the gas-phase dissociative ionization e⁻ + AlMe3(NHMe2) → AlMe3 + HNMe2⁺ + 2 e⁻ was studied in CCSD(T)//ωB97X-D3(BJ) (remark: not checked against measurements), where its reaction threshold energy from thermochemistry at 0 K equals 9.52 eV.
Within ωB97M-V//ωB97X-D3(BJ), the gas-phase dissociative ionization e⁻ + SnMe4 → SnMe3 + CH3⁺ + 2 e⁻ (remark: not checked against measurements) is found to have a reaction threshold energy from thermochemistry at 0 K of 12.73 eV.
the gas-phase dissociative ionization e⁻ + BMe2(NMe3) → BMe2⁺ + NMe3 + 2 e⁻ was studied in ωB97M-V//ωB97X-D3(BJ) (remark: not checked against measurements), where its reaction threshold energy from thermochemistry at 0 K equals 6.87 eV.
the electron-induced heterolytic cleavage HfOF2 → HfF2⁺ + O⁻ in the gas phase was studied in CCSD(T)//ωB97X-D3(BJ) (remark: not checked against measurements), where its reaction threshold energy from thermochemistry at 0 K equals 13.21 eV.
e + Pt(CO)2(NH3) → NH3 + Pt(CO)2+ + 2e (dissociative ionization, gas phase) was studied in ωB97M-V//ωB97X-D3(BJ) (remark: not checked against measurements), where its reaction threshold energy from thermochemistry at 0 K equals 9.16 eV.
the gas-phase dissociative electron attachment e⁻ + Rh(O2CH) → Rh + O2CH⁻ was studied in r2SCAN-D4//ωB97X-D3(BJ) (remark: not checked against measurements; a ground state's spin is unsure; an atom's spin-orbit lowering may be too small), where its reaction threshold energy from thermochemistry at 0 K equals 0.29 eV.
Within B2GP-PLYP-D3(BJ)//ωB97X-D3(BJ), the gas-phase ion-pair formation e⁻ + MoO(OMe) → Mo(OMe)⁺ + O⁻ + e⁻ (remark: not checked against measurements) is found to have a reaction threshold energy from thermochemistry at 0 K of 12.61 eV.
the gas-phase dissociative electron attachment e⁻ + Zr(MeCp)(OMe) → Zr(MeCp)⁻ + OCH3 was studied in r2SCAN-D4//ωB97X-D3(BJ) (remark: not checked against measurements), where its reaction threshold energy from thermochemistry at 0 K equals 4.33 eV.
Within ωB97M-V//ωB97X-D3(BJ), the gas-phase dissociative ionization e⁻ + BCpCl2 → BCl2 + Cp⁺ + 2 e⁻ (remark: not checked against measurements) is found to have a reaction threshold energy from thermochemistry at 0 K of 12.01 eV.
Within B2GP-PLYP-D3(BJ)//ωB97X-D3(BJ), the gas-phase ion-pair formation e⁻ + Ta(NtBu)Br2 → TaBr2⁻ + NtBu⁺ (rearranged) + e⁻ (remark: not checked against measurements; a ground state's spin is unsure) is found to have a reaction threshold energy from thermochemistry at 0 K of 10.84 eV.
the electron-induced heterolytic cleavage WCl(NH2) → W(NH2)⁺ + Cl⁻ in the gas phase was studied in PBE0-D3(BJ)//ωB97X-D3(BJ) (remark: not checked against measurements; a ground state's spin is unsure), where its reaction threshold energy from thermochemistry at 0 K equals 7.92 eV.
the gas-phase dissociative electron attachment e⁻ + GaFCl2 → GaFCl⁻ + Cl was studied in PBE0-D3(BJ)//ωB97X-D3(BJ) (remark: not checked against measurements), where its reaction threshold energy from thermochemistry at 0 K equals 1.15 eV.
the gas-phase dissociative ionization e⁻ + Se(OH)(OEt) → Se(OH) + OEt⁺ (rearranged) + 2 e⁻ was studied in CCSD(T)//ωB97X-D3(BJ) (remark: not checked against measurements), where its reaction threshold energy from thermochemistry at 0 K equals 8.83 eV.
Within B2GP-PLYP-D3(BJ)//ωB97X-D3(BJ), the gas-phase reaction e + HfFCl → HfF + Cl⁺ + 2e (remark: not checked against measurements) is found to have a reaction threshold energy from thermochemistry at 0 K of 17.94 eV.
Within ωB97M-V//ωB97X-D3(BJ), the gas-phase dissociative ionization e⁻ + W(NtBu)(NMe2) → W(NMe2)⁺ + NtBu + 2 e⁻ (remark: not checked against measurements; a ground state's spin is unsure) is found to have a reaction threshold energy from thermochemistry at 0 K of 11.67 eV.
the gas-phase dissociative ionization e⁻ + GaMe2(nPr) → GaMe(nPr)⁺ + CH3 + 2 e⁻ was studied in CCSD(T)//ωB97X-D3(BJ) (remark: not checked against measurements), where its reaction threshold energy from thermochemistry at 0 K equals 9.05 eV.
the gas-phase dissociative ionization e⁻ + InHMe → InMe⁺ + H + 2 e⁻ was studied in r2SCAN-D4//ωB97X-D3(BJ) (remark: not checked against measurements), where its reaction threshold energy from thermochemistry at 0 K equals 8.77 eV.
the gas-phase ion-pair formation e⁻ + Ru(CO)4(OH2) → Ru(CO)4⁻ + H2O⁺ + e⁻ was studied in B2GP-PLYP-D3(BJ)//ωB97X-D3(BJ) (remark: not checked against measurements), where its reaction threshold energy from thermochemistry at 0 K equals 10.78 eV.
e + RhOF2 → F + RhOF+ + 2e (dissociative ionization, gas phase) was studied in B2GP-PLYP-D3(BJ)//ωB97X-D3(BJ) (remark: not checked against measurements; spin-contaminated), where its reaction threshold energy from thermochemistry at 0 K equals 13.86 eV.
Within B2GP-PLYP-D3(BJ)//ωB97X-D3(BJ), the gas-phase dissociative ionization e⁻ + Ta(NtBu)(OH)2 → Ta(OH)2 + NtBu⁺ (rearranged) + 2 e⁻ (remark: not checked against measurements; a ground state's spin is unsure; spin-contaminated) is found to have a reaction threshold energy from thermochemistry at 0 K of 12.01 eV.
the gas-phase dissociative ionization e⁻ + InMe(SiMe3) → InMe⁺ + SiMe3 + 2 e⁻ was studied in B2GP-PLYP-D3(BJ)//ωB97X-D3(BJ) (remark: not checked against measurements), where its reaction threshold energy from thermochemistry at 0 K equals 8.40 eV.
the gas-phase ion-pair formation e⁻ + CF3CF=CH2 → CF3CFCH⁺ (rearranged) + H⁻ + e⁻ (parent molecule: 2,3,3,3-tetrafluoropropene) was studied in ωB97M-V//ωB97X-D3(BJ) (remark: not checked against measurements), where its reaction threshold energy from thermochemistry at 0 K equals 11.89 eV.
Within PBE0-D3(BJ)//ωB97X-D3(BJ), the gas-phase dissociative electron attachment e⁻ + PtMe2(cod) → PtMe2⁻ + cod (cod: 1,5-cyclooctadiene) (remark: not checked against measurements) is found to have a reaction threshold energy from thermochemistry at 0 K of 1.72 eV.
Within CCSD(T)//ωB97X-D3(BJ), the gas-phase DEA pathway from MoCl(OH) to the fragment anion OH⁻ and its neutral counterpart MoCl (remark: not checked against measurements) is found to have a reaction threshold energy from thermochemistry at 0 K of 2.31 eV.